Computed values

Calculations on D0c AlPt$_3$ with LDA yield a density of states within about 0.4 eV of the Fermi level of 0.521 states/eV per atom.